{"formula": "CuPt2", "sg": "No. 2", "case": "neutral Pt vacancy (site 2 of 4), Pt-rich case, periodic cell with 36 atoms", "xc": "DFT-r2SCAN", "energy of formation [eV]": 1.31}
{"formula": "Au5Ta", "sg": "No. 123", "case": "neutral Au vacancy (site 3 of 3), Au-rich case, periodic cell with 24 atoms", "xc": "DFT-HSE06", "remark": "doubtful: it includes the strain energy of another functional's geometry", "energy of formation [eV]": 1.87}
{"formula": "CaP2O4H4", "sg": "C2/c", "case": "neutral P vacancy, 44-atom cell, from the pure elements", "xc": "r2SCAN+D3(BJ)", "energy of formation [eV]": 2.62}
{"formula": "S3Se5Ta2W2", "sg": "No. 156", "case": "neutral Se on the S site (site 2 of 3), 36-atom supercell, referenced to the pure elements", "xc": "PET-OMat-S (machine-learned potential)", "remark": "doubtful: it includes the strain energy of another functional's geometry", "energy of formation [eV]": 0.35}
{"formula": "La2Ir3Ga", "sg": "R-3m", "case": "neutral Ir vacancy, 24-atom cell, from the pure elements", "xc": "DFT-r2SCAN", "energy of formation [eV]": 1.75}
{"formula": "V5Co", "sg": "Cmmm", "case": "neutral V vacancy (next to 4 Co and 4 V), 36-atom cell, Co-rich", "xc": "DFT-HSE06", "remark": "doubtful: it includes the strain energy of another functional's geometry", "energy of formation [eV]": 2.94}
{"formula": "CNi3", "sg": "No. 182", "case": "neutral C on the Ni site, Ni-rich case, periodic cell with 24 atoms", "xc": "MACE-MPA-0 (machine-learned potential)", "energy of formation [eV]": 2.88}
{"formula": "Ge2La3Pt4", "sg": "No. 12", "case": "neutral La vacancy (site 1 of 2), 27-atom supercell, referenced to the pure elements", "xc": "BEEF-vdW", "remark": "doubtful: it includes the strain energy of another functional's geometry", "energy of formation [eV]": 3.98}
{"formula": "C2Hf5N4Ti", "sg": "No. 164", "case": "neutral Ti on the Hf site (site 2 of 3), 36-atom supercell, referenced to the pure elements", "xc": "DFT-PBEsol", "energy of formation [eV]": 0.16}
{"formula": "BiSb5Se2Te7", "sg": "P3m1", "case": "neutral Te-on-Sb antisite (site 4 of 5), 45-atom cell, from the pure elements", "xc": "rev-vdW-DF2", "remark": "doubtful: it includes the strain energy of another functional's geometry", "energy of formation [eV]": 1.08}
{"formula": "La2Pt3InGa4", "sg": "P-4m2", "case": "neutral Ga-on-La antisite, 30-atom cell, from the pure elements", "xc": "DFT-HSE06", "remark": "doubtful: it includes the strain energy of another functional's geometry", "energy of formation [eV]": 4.09}
{"formula": "Ni5Sn", "sg": "R32", "case": "neutral Sn-on-Ni antisite (next to 10 Ni and 2 Sn), 24-atom cell, Ni-rich", "xc": "MACE-MPA-0 (machine-learned potential)", "energy of formation [eV]": 0.55}
{"formula": "AsIn6P4Sb", "sg": "No. 5", "case": "neutral P vacancy (site 4 of 4), 36-atom supercell, referenced to the pure elements", "xc": "DFT-r2SCAN", "energy of formation [eV]": 2.22}
{"formula": "Mo3ReS6Te2", "sg": "No. 25", "case": "neutral Te interstitial, 24-atom supercell, referenced to the pure elements", "xc": "r2SCAN+D3(BJ)", "energy of formation [eV]": 3.18}
{"formula": "Al2S3", "sg": "No. 12", "case": "neutral S vacancy (site 2 of 3), Al-rich case, periodic cell with 60 atoms", "xc": "r2SCAN+rVV10", "energy of formation [eV]": 1.98}
{"formula": "Ga2Al2N3As", "sg": "P1", "case": "neutral Al-on-As antisite (next to 1 Al and 3 Ga), 32-atom cell, from the pure elements", "xc": "SCAN+rVV10", "remark": "doubtful: it includes the strain energy of another functional's geometry", "energy of formation [eV]": 2.54}